Simulation summary

## Ba2GeO6Pb [Fm-3m], nonmagnetic calculation
DFT (PBE) results
density: 7.55 g/cm³
cohesive energy: 4.79 eV/atom
states at Fermi level: 0.16 per eV per atom

## AlEu2O6Ta [C2/m]
DFT (PBE) results
density: 8.41 g/cm³
energy above competing phases: -17 meV/atom
cohesive energy: 6.43 eV/atom

## Mn3Rb2Te4 [Ibam]
DFT (r2SCAN) results
density: 4.60 g/cm³
energy above competing phases: -65 meV/atom
cohesive energy: 3.19 eV/atom

## Ag2RbS4V [I-42m]
r2SCAN+rVV10 results
density: 4.25 g/cm³
energy above competing phases: 29 meV/atom
cohesive energy: 3.82 eV/atom

## CoRh3Si4Sr2 [P-4m2]
DFT (r2SCAN) results
density: 6.16 g/cm³
energy above competing phases: 15 meV/atom
cohesive energy: 5.17 eV/atom
states at Fermi level: 0.29 per eV per atom

## OsTa5Se3 [Pmmn]
r2SCAN+rVV10 results
density: 13.20 g/cm³
energy above competing phases: 135 meV/atom
cohesive energy: 7.01 eV/atom
states at Fermi level: 0.45 per eV per atom

## Cl2OTi [Imm2]
r2SCAN+rVV10 results
density: 2.90 g/cm³
energy above competing phases: 84 meV/atom
cohesive energy: 4.96 eV/atom
expt.: Cl2OTi (phase not stated): density 2.45 g/cm³ (298 K)

## Cl4CrSr [I4/mcm]
r2SCAN+U+rVV10 results
density: 3.07 g/cm³
energy above competing phases: 24 meV/atom

## NaGa4 [I4/mmm]
DFT (r2SCAN) results
density: 5.12 g/cm³
energy above competing phases: -33 meV/atom
cohesive energy: 2.67 eV/atom
states at Fermi level: 0.18 per eV per atom

## Cl4CrCs2 [Cmce]
PBE+U results
density: 3.19 g/cm³

## SrOs2B2 [Fddd]
DFT (r2SCAN) results
density: 10.55 g/cm³
cohesive energy: 6.31 eV/atom
states at Fermi level: 0.589 per eV per atom

## K2NaSb2Tl [Ibam]
DFT (PBE) results
density: 4.18 g/cm³
energy above competing phases: 7 meV/atom
cohesive energy: 2.07 eV/atom
states at Fermi level: 0.07 per eV per atom

## Cl6LaY [P-1]
DFT (r2SCAN) results
density: 3.56 g/cm³
cohesive energy: 4.67 eV/atom

## CrF6Mn [P-1]
DFT (PBE) results
density: 3.58 g/cm³
energy above competing phases: 33 meV/atom
cohesive energy: 4.39 eV/atom

## Ba2CuO2(CO3) [I-42m]
DFT (r2SCAN) results
density: 5.59 g/cm³
energy above competing phases: 20 meV/atom
cohesive energy: 5.48 eV/atom

## MgTiCu2 [P4/nmm]
DFT (r2SCAN) results
density: 5.62 g/cm³
energy above competing phases: 49 meV/atom
cohesive energy: 3.62 eV/atom
states at Fermi level: 0.37 per eV per atom

## MnMoO4 [I41/a]
DFT (r2SCAN) results
density: 5.26 g/cm³
energy above competing phases: 52 meV/atom
cohesive energy: 5.48 eV/atom
expt.: MnMoO4 (monoclinic, C2/m): density 4.05 g/cm³ (298 K)

## CoPS [Pmn21]
DFT (r2SCAN) results
density: 5.02 g/cm³
energy above competing phases: -90 meV/atom
cohesive energy: 4.30 eV/atom
expt.: CoPS (pyrite-type derivative): density 5.08 g/cm³ (298 K, tetragonal, X-ray density)

## EuPtRh [Imma]
DFT (r2SCAN) results
density: 13.30 g/cm³
energy above competing phases: -21 meV/atom
cohesive energy: 5.26 eV/atom
states at Fermi level: 1.27 per eV per atom

## CsCuF4 [P4/nmm]
DFT (r2SCAN) results
density: 4.82 g/cm³
energy above competing phases: -23 meV/atom
cohesive energy: 3.55 eV/atom

## AuNa2P [Cmcm]
DFT (r2SCAN) results
density: 5.33 g/cm³
energy above competing phases: -92 meV/atom
cohesive energy: 2.81 eV/atom

## CNNaO [Cm]
DFT (r2SCAN) results
density: 1.96 g/cm³
cohesive energy: 5.12 eV/atom

## Ti4N [C2/m]
DFT (r2SCAN) results
density: 4.71 g/cm³
cohesive energy: 5.57 eV/atom
states at Fermi level: 0.48 per eV per atom

## KS3Ta [Cc]
r2SCAN+rVV10 results
density: 4.09 g/cm³
energy above competing phases: 19 meV/atom
cohesive energy: 5.00 eV/atom

## Na3As-type Na3P
r2SCAN+rVV10 results
density: 1.82 g/cm³
energy above competing phases: -173 meV/atom
cohesive energy: 2.20 eV/atom
expt.: density 1.74 g/cm³ (hexagonal, calculated density)

## Cr2O6Re [P42/mnm]
r2SCAN+U results
density: 6.94 g/cm³
energy above competing phases: 11 meV/atom

## B2GeNb4V [I4/mcm]
DFT (r2SCAN) results
density: 7.77 g/cm³
energy above competing phases: -26 meV/atom
cohesive energy: 6.54 eV/atom
states at Fermi level: 0.43 per eV per atom

## Ga5Ni4 [R-3m]
DFT (PBE) results
density: 8.01 g/cm³
energy above competing phases: 42 meV/atom
cohesive energy: 3.93 eV/atom
states at Fermi level: 0.46 per eV per atom

## rock-salt BaTe
r2SCAN+rVV10 results
density: 5.10 g/cm³
energy above competing phases: -314 meV/atom
cohesive energy: 4.48 eV/atom
expt.: density 5.13 g/cm³ (298 K), cohesive energy 707 kJ/mol (heats of formation)

## CaIn2Sn [P4/mmm]
DFT (r2SCAN) results
density: 6.19 g/cm³
energy above competing phases: 39 meV/atom
cohesive energy: 2.94 eV/atom
states at Fermi level: 0.44 per eV per atom

## LiZr2N3 [C2/m]
DFT (r2SCAN) results
density: 5.45 g/cm³

## Cu2F12Zn3 [R-3]
DFT (r2SCAN) results
density: 4.75 g/cm³
energy above competing phases: 59 meV/atom
cohesive energy: 3.43 eV/atom